Task: estimate the PBE result for a 2D form of ordered Cd0.5Mg0.5Br2.
Answer: ionization potential (IP) 7.22 eV